First-principles data

gaseous InMe2(dmp) (name: (3-dimethylaminopropyl)dimethylindium (DADI)) was studied in PBE0-D3(BJ)//ωB97X-D3(BJ) (remark: not checked against measurements), where its ionisation energy (vertical) equals 7.80 eV and its ionization energy (adiabatic) equals 6.88 eV.

a Si dangling bond (backed by one Ge, one O and one Si) near the interface of HfO2/SiO2 on Si0.75Ge0.25(001) strained to Si (0.6 Å into the Si0.75Ge0.25 from interface 1, the upper (001) face of Si0.75Ge0.25 against SiO2, total charge 0, reaction: Si-F + H2O → Si-OH + HF) was studied in RPBE (remark: one path at one site in one model; not checked against measurements), where its reaction energy equals 1.81 eV.

Within DFT (LDA), polar orthorhombic (Pca21) HfO2 with Sr on 3.12% of the cation sites and compensating vacancies on 1.56% of the O sites ((111) film at +2% biaxial strain, one quasi-random Hf31SrO63 cell, uniform polarization reversal through the tetragonal structure) (remark: not checked against measurements; the tetragonal structure is no minimum here, so the path may pass by others) is found to have an energy barrier for polarization reversal of 45.4 meV per formula unit, a total energy change on polarization reversal with the dopant configuration frozen of 17.5 meV per formula unit and a ½ΔP on switching, c-axis component of 47.2 μC/cm2.

Within HSE06 on r²SCAN geometries, an O atom (bonded to 1 In and 3 Zn; 3.88 Å from the defect) at an O vacancy holding one H (charge +1; as H on metal; the missing O was bonded to 4 In; nearest metals In at 1.9 Å, In at 2.2 Å, In at 2.5 Å, Zn at 2.9 Å and In at 2.9 Å) in amorphous In-Zn mixed oxide with a molar In-to-Zn ratio of 1:2 (remark: such values missed their lab check; a learned potential made the glass) is found to have a nuclear quadrupole coupling constant C_Q of ¹⁷O of 3.53 MHz.

A Zn atom (neighbours O at 1.82, 1.89 and 1.95 Å; nearest metal Ga at 2.66 Å; 2.43 Å from the defect) at an O vacancy (charge +2; the missing O was bonded to 4 Zn; nearest metals Zn at 2.4 Å, Zn at 2.5 Å, Zn at 2.5 Å, Zn at 2.7 Å and Zn at 3.6 Å) in amorphous Ga-Zn mixed oxide with a molar Ga-to-Zn ratio of 1:5 was studied in DFT-r2SCAN (remark: such values missed their lab check; a learned potential made the glass), where its ⁶⁷Zn C_Q equals 52.5 MHz and its quadrupole asymmetry parameter η equals 0.62.

Within transition-state theory on ωB97M(2)//PBE0-D3(BJ), the gas-phase reaction SiH3Cl + HF → SiH3F + HCl (remark: not checked against measurements; the barrier from the reactants' complex may be much higher) is found to have a lg(k′/s⁻¹) at 200 °C and 100 Pa coreactant partial pressure, pseudo-first-order of -8.7, a lg(k′/s⁻¹) at 300 °C and 100 Pa coreactant partial pressure, pseudo-first-order of -6.6 and a lg(k′/s⁻¹) at 400 °C and 100 Pa coreactant partial pressure, pseudo-first-order of -5.0.

Within ωB97X-D3(BJ), gaseous Ru(EtCp)(dmpd)⁺ (doublet, cation of: (2,4-dimethylpentadienyl)(ethylcyclopentadienyl)ruthenium (DER)) is found to have a Hirshfeld charge q(Ru) of 0.47 e, a Hirshfeld charge on the EtCp ligand of 0.26 e, a Hirshfeld charge on the 2,4-dimethylpentadienyl ligand of 0.27 e, an integrated spin density on the Ru atom (Hirshfeld partitioning) of 0.70, a Hirshfeld spin population on the ethylcyclopentadienyl ligand of 0.11 and a Hirshfeld spin population on the 2,4-dimethylpentadienyl ligand of 0.19.

Within r²SCAN+rVV10//rev-vdW-DF2, the splitting of surface-bound PH₃ into surface-bound PH₂ and one hydrogen adatom on the (001) face of beta-Mo₂N terminated by molybdenum and nitrogen (remark: the same calculation in rev-vdW-DF2 missed its lab check; the saddle is mainly another motion than the bond's breaking) is found to have an activation energy (E_a) relative to the adsorbed reactant state of 0.10 eV and a transition-state energy referenced to the vapour-phase reactant of -1.27 eV.

Within transition-state theory on r²SCAN+rVV10, the reaction O-H* + Ge2H6 → O-GeH2(GeH3)* + H2 on methylated amorphous SiO₂ with 2.8 Si-CH₃/nm² and 1.4 OH/nm² (model of SiOCH) (surface cell area 1.45 nm², p = 10 Pa) (remark: this method missed its lab check on sticking probabilities; one patch of a glass that a learned potential made; the slab may have a lower form) is found to have an Arrhenius activation energy of the surface reaction starting from the adsorbed state at 250 °C of 1.84 eV, a log10 A (s⁻¹), reaction from the adsorbed state, 250 °C of 11.8, a log10[k(250 °C)/s⁻¹] for the adsorbed precursor state reacting of -5.9, a log10 k_r (reverse reaction, k_r in s⁻¹) at 250 °C of -8.1 and a decadic logarithm of the reaction probability per incident molecule at 250 °C of -18.6.

Va_N in Al1 N1 (charge +3, atom: N with 5 Al at 1.93 to 2.20 Å, 4.8 Å from the defect) was studied in DFT-r2SCAN, where its net Bader charge on N in the ground state equals -2.43 e and its N Bader charge variation ΔQ with respect to the perfect lattice equals -0.03 e.

Within r²SCAN+rVV10, a slab model of the orthorhombic Pca21 HfO₂ (110) surface (free-standing, 4 cation layers) (polar c axis, bare surfaces) (remark: not checked against measurements) is found to have a mean metal–ligand bond distance ⟨d⟩ in metal layer 1 numbered from the surface and averaged over the two faces of 2.060 Å and a mean metal–ligand bond distance ⟨d⟩ in metal layer 2 numbered from the surface and averaged over the two faces of 2.120 Å.

MoCl5 adsorbed on a full inhibitor layer of methanesulfonic acid (bound by MeSO3H → CH3SO3* + ½ H2; 5.9 per nm²) on bare Mo(110) slab (surface cell area 1.54 nm², p = 10 Pa) was studied in transition-state theory on optB88-vdW//r²SCAN+rVV10 (remark: not checked against measurements; each molecule is taken to wait as the bound ion; the adsorbed precursor is ionized, so this holds only at about one per cell; with estimated vibrations), where its log10 θ_eq of the intact molecule at 400 °C, neglecting reactions equals -3.5.

A Ga atom (bonded to 5 O; 3.19 Å from the defect) at interstitial H (charge -1; as H on metal; nearest metals In at 1.9 Å, In at 2.0 Å, Ga at 3.2 Å, Ga at 3.3 Å and In at 3.3 Å) in non-crystalline In–Ga–Zn oxide with [In]:[Ga]:[Zn] = 2:1:1 was studied in HSE06 on r²SCAN geometries (remark: such values missed their lab check; a learned potential made the glass; usually not the lowest form at this charge), where its C_Q(⁷¹Ga) equals 9.3 MHz.

An O atom (bonded to 2 In and 1 Ga; 2.89 Å from the defect) at an O vacancy holding one H (charge -1; as H on metal; the missing O was bonded to 1 Ga and 2 Zn; nearest metals In at 1.6 Å, In at 1.8 Å, Zn at 1.9 Å, Zn at 3.5 Å and In at 3.6 Å) in non-crystalline In–Ga–Zn oxide with [In]:[Ga]:[Zn] = 5:1:3 was studied in HSE06 on r²SCAN geometries (remark: such values missed their lab check; a learned potential made the glass; it may ionize in a larger cell; metals trap two of the electrons, and in HSE06 such forms are almost never as stable as charge +1), where its nuclear quadrupole coupling constant C_Q of ¹⁷O equals -3.50 MHz.

Within DFT-r2SCAN, an In atom (bonded to 5 O at 2.03 to 2.43 Å) in amorphous In-Zn mixed oxide with a molar In-to-Zn ratio of 5:1 (non-defective cell, melt-quench realization 1) (remark: such values missed their lab check, which had only other elements; a learned potential made the glass) is found to have a ¹¹⁵In quadrupolar coupling constant C_Q of 235 MHz and a quadrupole asymmetry parameter η of 0.79.

an extra Bi atom in organosilicate glass (SiCOH) with two methyl groups to three Si (Fermi level at mid-gap) was studied in r²SCAN+rVV10 on r²SCAN geometries (remark: not checked against measurements; the glass is a bond-switching model), where its preferred charge state equals 0.00 e.